Computed values

DFT-PBEsol gives diffusion of the interstitial F along the Σ3 (111)[1-10] symmetric tilt grain boundary in CsCl-type RuAl (remark: not checked against measurements) a defect segregation energy with respect to bulk RuAl (negative = bound) of -2.62 eV.